We ran r2SCAN with spin-orbit coupling on zinc-blende beryllium telluride and found that its split-off energy of the valence edge in r2SCAN is 0.928 eV, its spin splitting at the valence edge in r2SCAN is 0.000 meV, its spin splitting at the conduction edge in r2SCAN is 0.000 meV, its linear coefficient of the conduction edge's spin splitting in r2SCAN is 0.01 eV Å and its share of Rashba's pattern in the conduction edge's spins in r2SCAN is 0.00 %.